crystal; system; method; remark; initial-state In 1s binding-energy shift (relative to its element's mean in the defect-free film) [eV]; initial-state In 1s binding-energy shift (relative to the same atom without the defect) [eV]
amorphous In-Zn mixed oxide with a molar In-to-Zn ratio of 1:3; "In atom (bonded to 5 O; 2.98 Å from the defect) at interstitial H (charge -1; as H on metal; nearest metals Zn at 1.6 Å, Zn at 1.7 Å, In at 3.0 Å, Zn at 3.0 Å and In at 3.1 Å)"; r²SCAN; "not checked against measurements; a learned potential made the glass; the structure isn't a minimum in HSE06; usually not the lowest form at this charge; without the cell's charged background, about 0.2 eV higher per unit of positive charge; with the core hole its sign may differ"; -0.36; -0.02
amorphous In-Zn oxide (In:Zn = 1:2); "In atom (bonded to 4 O; 2.63 Å from the defect) at interstitial H (charge -1; as a hydroxyl; nearest metals Zn at 2.4 Å, Zn at 2.4 Å, In at 2.6 Å, In at 2.7 Å and Zn at 2.7 Å)"; r²SCAN; "not checked against measurements; a learned potential made the glass; it may ionize in a larger cell; metals trap two of the electrons, and in HSE06 such forms are almost never as stable as charge +1; includes a lasting rearrangement of the glass; without the cell's charged background, about 0.2 eV higher per unit of positive charge; with the core hole its sign may differ"; 0.35; -0.04
amorphous phase of In-Ga-Zn-O with 1:4:1 cation stoichiometry; "In atom (bonded to 5 O; to 6 O without the defect; 2.35 Å from the defect) at an O vacancy (charge +2; the missing O was bonded to 1 In, 2 Ga and 1 Zn; nearest metals Ga at 1.9 Å, Zn at 2.2 Å, In at 2.3 Å, Ga at 2.4 Å and Ga at 3.5 Å)"; r²SCAN; "not checked against measurements; a learned potential made the glass; includes a lasting rearrangement of the glass; without the cell's charged background, about 0.2 eV higher per unit of positive charge; with the core hole its sign may differ"; 0.58; 0.15
amorphous In-Zn mixed oxide with a molar In-to-Zn ratio of 5:1; "In atom (bonded to 5 O; to 6 O without the defect; 2.96 Å from the defect) at an O vacancy (charge +2; the missing O was bonded to 4 In; nearest metals In at 1.8 Å, In at 2.4 Å, In at 2.9 Å, In at 3.0 Å and Zn at 3.2 Å)"; r²SCAN; "not checked against measurements; a learned potential made the glass; without the cell's charged background, about 0.2 eV higher per unit of positive charge; with the core hole its sign may differ"; 0.01; 0.16
amorphous phase of In-Ga-Zn-O with 1:2:1 cation stoichiometry; "In atom (bonded to 6 O; 3.98 Å from the defect) at an O vacancy with one H 2.3 Å away (charge -1; as H on metal; the missing O was bonded to 1 In, 2 Ga and 1 Zn; the metals nearest to the vacant site are Ga at 1.6 Å, In at 1.7 Å, Ga at 2.5 Å, Zn at 2.6 Å and In at 3.7 Å)"; r²SCAN; "not checked against measurements; a learned potential made the glass; metals trap two of the electrons, and in HSE06 such forms are almost never as stable as charge +1; without the cell's charged background, about 0.2 eV higher per unit of positive charge; with the core hole its sign may differ"; 0.09; 0.15
amorphous In-Ga mixed oxide with a molar In-to-Ga ratio of 3:1; "In atom (bonded to 6 O; 3.90 Å from the defect) at an O vacancy (charge 0; the missing O was bonded to 4 In; nearest metals In at 1.7 Å, In at 2.2 Å, In at 2.4 Å, In at 2.8 Å and In at 3.3 Å)"; r²SCAN; "not checked against measurements; a learned potential made the glass; it may ionize in a larger cell; with the core hole its sign may differ"; 0.25; 0.01
amorphous phase of In-Ga-Zn-O with 5:1:6 cation stoichiometry; "In atom (neighbours O at 2.08, 2.11, 2.24, 2.26, 2.27 and 2.29 Å; nearest metal In at 3.07 Å; 2.6 Å from the defect) at interstitial H (charge +1; as a hydroxyl; nearest metals In at 2.4 Å, Zn at 2.5 Å, In at 2.6 Å, In at 2.7 Å and In at 3.0 Å)"; r²SCAN; "not checked against measurements; a learned potential made the glass; without the cell's charged background, about 0.2 eV higher per unit of positive charge; with the core hole its sign may differ"; 0.30; 0.34
amorphous In-Ga-Zn oxide (In:Ga:Zn = 10:1:1); "In atom (bonded to 5 O; 3.97 Å from the defect) at interstitial H (charge -1; as H on metal; nearest metals In at 1.9 Å, In at 2.2 Å, Ga at 2.9 Å, Zn at 2.9 Å and In at 3.1 Å)"; r²SCAN; "not checked against measurements; a learned potential made the glass; usually not the lowest form at this charge; without the cell's charged background, about 0.2 eV higher per unit of positive charge; with the core hole its sign may differ"; 0.10; 0.04
amorphous In-Ga mixed oxide with a molar In-to-Ga ratio of 1:1; "In atom (bonded to 5 O; 3.72 Å from the defect) at an O vacancy holding one H (charge -1; as H on metal; the missing O was bonded to 2 In and 1 Ga; nearest metals Ga at 1.9 Å, In at 2.3 Å, In at 2.5 Å, In at 3.6 Å and Ga at 3.7 Å)"; r²SCAN; "not checked against measurements; a learned potential made the glass; it may ionize in a larger cell; metals trap two of the electrons, and in HSE06 such forms are almost never as stable as charge +1; without the cell's charged background, about 0.2 eV higher per unit of positive charge; with the core hole its sign may differ"; -0.06; 0.05
amorphous In-Zn mixed oxide with a molar In-to-Zn ratio of 2:1; "In atom (bonded to 6 O; 3.06 Å from the defect) at interstitial H (charge +1; as a hydroxyl; nearest metals Zn at 2.5 Å, In at 2.6 Å, In at 2.7 Å, In at 3.1 Å and Zn at 3.1 Å)"; r²SCAN; "not checked against measurements; a learned potential made the glass; includes a lasting rearrangement of the glass; without the cell's charged background, about 0.2 eV higher per unit of positive charge; with the core hole its sign may differ"; -0.16; -0.12
amorphous In-Ga mixed oxide with a molar In-to-Ga ratio of 2:1; "In atom (with a share of the trapped electrons; neighbours O at 2.09, 2.13, 2.24 and 2.31 Å; nearest metal Ga at 2.95 Å; 2.21 Å from the defect) at an O vacancy holding one H (charge -1; as H on metal; the missing O was bonded to 4 In; nearest metals In at 2.1 Å, In at 2.2 Å, In at 2.3 Å, In at 2.4 Å and Ga at 2.7 Å)"; r²SCAN; "not checked against measurements; a learned potential made the glass; it may ionize in a larger cell; metals trap two of the electrons, and in HSE06 such forms are almost never as stable as charge +1; without the cell's charged background, about 0.2 eV higher per unit of positive charge; with the core hole its sign may differ"; 0.01; -0.01
amorphous In-Zn mixed oxide with a molar In-to-Zn ratio of 1:5; "In atom (bonded to 4 O; 3.23 Å from the defect) at an O vacancy (charge +2; the missing O was bonded to 4 Zn; nearest metals Zn at 2.1 Å, Zn at 2.4 Å, Zn at 2.5 Å, Zn at 3.1 Å and Zn at 3.2 Å)"; r²SCAN; "not checked against measurements; a learned potential made the glass; includes a lasting rearrangement of the glass; without the cell's charged background, about 0.2 eV higher per unit of positive charge; with the core hole its sign may differ"; 0.13; -0.20
amorphous phase of In-Ga-Zn-O with 2:3:1 cation stoichiometry; "In atom (bonded to 6 O; 3.68 Å from the defect) at interstitial H (charge -1; as H on metal; nearest metals Ga at 1.9 Å, Ga at 2.0 Å, In at 2.0 Å, Zn at 2.6 Å and In at 3.3 Å)"; r²SCAN; "not checked against measurements; a learned potential made the glass; usually not the lowest form at this charge; without the cell's charged background, about 0.2 eV higher per unit of positive charge; with the core hole its sign may differ"; -0.02; -0.03
amorphous phase of In-Ga-Zn-O with 3:1:1 cation stoichiometry; "In atom (with a share of the trapped electrons; neighbours O at 2.17, 2.22, 2.26, 2.29 and 2.34 Å; nearest metal In at 2.86 Å; 1.82 Å from the defect) at an O vacancy with one H 2.8 Å away (charge -1; as H on metal; the missing O was bonded to 3 In; the metals nearest to the vacant site are In at 1.6 Å, In at 1.8 Å, In at 2.3 Å, In at 3.2 Å and Ga at 3.6 Å)"; r²SCAN; "not checked against measurements; a learned potential made the glass; it may ionize in a larger cell; metals trap two of the electrons, and in HSE06 such forms are almost never as stable as charge +1; without the cell's charged background, about 0.2 eV higher per unit of positive charge; with the core hole its sign may differ"; 0.17; 0.60
low-density amorphous structure of InGaZnO4 at 5.24 grams per cubic centimetre; "In atom (bonded to 4 O and 1 H; to 5 O without the defect; 1.84 Å from the defect) at an O vacancy holding two H (charge 0; as two H on metals; the missing O was bonded to 1 In, 1 Ga and 1 Zn; nearest metals Ga at 1.7 Å, Zn at 2.0 Å, In at 2.6 Å, Zn at 3.0 Å and In at 3.6 Å)"; r²SCAN; "not checked against measurements; a learned potential made the glass; includes a lasting rearrangement of the glass; with the core hole its sign may differ"; 0.10; 0.38
amorphous phase of In-Ga-Zn-O with 1:3:2 cation stoichiometry; "In atom (bonded to 5 O; 3.70 Å from the defect) at interstitial H (charge +1; as a hydroxyl; nearest metals Ga at 2.5 Å, Ga at 2.5 Å, Ga at 3.3 Å, Zn at 3.4 Å and Ga at 3.5 Å)"; r²SCAN; "not checked against measurements; a learned potential made the glass; without the cell's charged background, about 0.2 eV higher per unit of positive charge; with the core hole its sign may differ"; 0.26; 0.03
amorphous phase of In-Ga-Zn-O with 1:3:6 cation stoichiometry; "In atom (bonded to 5 O; 3.08 Å from the defect) at interstitial H (charge -1; as H on metal; nearest metals Zn at 1.7 Å, Ga at 1.9 Å, Ga at 2.8 Å, In at 2.8 Å and Zn at 2.9 Å)"; r²SCAN; "not checked against measurements; a learned potential made the glass; usually not the lowest form at this charge; without the cell's charged background, about 0.2 eV higher per unit of positive charge; with the core hole its sign may differ"; 0.05; 0.02
amorphous phase of In-Ga-Zn-O with 2:1:1 cation stoichiometry; "In atom (bonded to 6 O; 3.64 Å from the defect) at an O vacancy holding one H (charge -1; as H on metal; the missing O was bonded to 1 Ga and 2 Zn; nearest metals Zn at 1.6 Å, Ga at 1.6 Å, Zn at 2.6 Å, Zn at 2.7 Å and Zn at 3.4 Å)"; r²SCAN; "not checked against measurements; a learned potential made the glass; it may ionize in a larger cell; metals trap two of the electrons, and in HSE06 such forms are almost never as stable as charge +1; without the cell's charged background, about 0.2 eV higher per unit of positive charge; with the core hole its sign may differ"; -0.02; -0.11
amorphous In-Ga-Zn oxide (In:Ga:Zn = 3:2:1); "In atom (bonded to 5 O; to 6 O without the defect; 2.36 Å from the defect) at an O vacancy (charge 0; the missing O was bonded to 3 In and 1 Ga; nearest metals In at 1.9 Å, In at 2.1 Å, In at 2.4 Å, Ga at 2.4 Å and Ga at 3.7 Å)"; r²SCAN; "not checked against measurements; a learned potential made the glass; it may ionize in a larger cell; with the core hole its sign may differ"; -0.50; 0.18
amorphous In-Ga mixed oxide with a molar In-to-Ga ratio of 1:2; "In atom (bonded to 6 O; 3.36 Å from the defect) at interstitial H (charge +1; as a hydroxyl; nearest metals Ga at 2.4 Å, Ga at 2.4 Å, Ga at 3.0 Å, Ga at 3.1 Å and In at 3.4 Å)"; r²SCAN; "not checked against measurements; a learned potential made the glass; without the cell's charged background, about 0.2 eV higher per unit of positive charge; with the core hole its sign may differ"; -0.21; 0.06
amorphous In-Ga-Zn oxide (In:Ga:Zn = 2:1:3); "In atom (bonded to 5 O; to 6 O without the defect; 2.47 Å from the defect) at an O vacancy holding one H (charge -1; as H on metal; the missing O was bonded to 2 In and 2 Zn; nearest metals Zn at 1.5 Å, In at 1.7 Å, Zn at 2.1 Å, In at 2.5 Å and In at 3.5 Å)"; r²SCAN; "not checked against measurements; a learned potential made the glass; it may ionize in a larger cell; metals trap two of the electrons, and in HSE06 such forms are almost never as stable as charge +1; without the cell's charged background, about 0.2 eV higher per unit of positive charge; with the core hole its sign may differ"; 0.15; 0.26
amorphous In2O3; "In atom (with a share of the trapped electrons; neighbours O at 2.22, 2.23, 2.23 and 2.33 Å; nearest metal In at 3.33 Å; 3.0 Å from the defect) at interstitial H (charge -1; as a hydroxyl; nearest metals In at 2.5 Å, In at 2.6 Å, In at 2.8 Å, In at 2.9 Å and In at 3.0 Å)"; r²SCAN; "not checked against measurements; a learned potential made the glass; it may ionize in a larger cell; metals trap two of the electrons, and in HSE06 such forms are almost never as stable as charge +1; includes a lasting rearrangement of the glass; without the cell's charged background, about 0.2 eV higher per unit of positive charge; with the core hole its sign may differ"; 0.50; 0.39
amorphous In-Zn mixed oxide with a molar In-to-Zn ratio of 1:1; "In atom (bonded to 6 O; 3.65 Å from the defect) at an O vacancy (charge 0; the missing O was bonded to 2 In and 2 Zn; nearest metals Zn at 1.7 Å, In at 1.8 Å, In at 2.1 Å, Zn at 2.3 Å and Zn at 3.0 Å)"; r²SCAN; "not checked against measurements; a learned potential made the glass; with the core hole its sign may differ"; -0.25; 0.04
amorphous phase of In-Ga-Zn-O with 1:1:4 cation stoichiometry; "In atom (bonded to 5 O; 2.71 Å from the defect) at interstitial H (charge +1; as a hydroxyl; nearest metals Zn at 2.4 Å, Zn at 2.4 Å, Zn at 2.5 Å, Zn at 2.7 Å and In at 2.7 Å)"; r²SCAN; "not checked against measurements; a learned potential made the glass; without the cell's charged background, about 0.2 eV higher per unit of positive charge; with the core hole its sign may differ"; 0.03; 0.05